Calculated properties

Compound, Space group, Method, Energy to promote an f electron to empty band states (Hubbard-I limit) [eV]
NaSm2Rh2, Immm, PBEsol, 5.3
Dy5BS4, I4/m, PBEsol, 4.6
YbPtIn, P-62m, PBEsol, 6.0